DFT results

TiFe4In [F-43m], +0.8% biaxial strain in the (111) plane by LDA (remark: doubtful) => electronic DOS in a window of about ±0.2 eV centered on the Fermi energy 0.778 states/eV per atom, spin polarization around the Fermi energy -7.23 %, largest on-site spin moment 1.579 μB, magnetocrystalline anisotropy energy E_MCA (positive favors an easy axis) 0.000 meV atom⁻¹, magnetocrystalline anisotropy constant K (K > 0 for an easy axis) -0.003 MJ/m³, local orbital moment on the most magnetic species 0.043 μB
La₃Al₄Ge₂ [C2/m] by LDA => electronic DOS in a window of about ±0.2 eV centered on the Fermi energy 0.349 states/eV per atom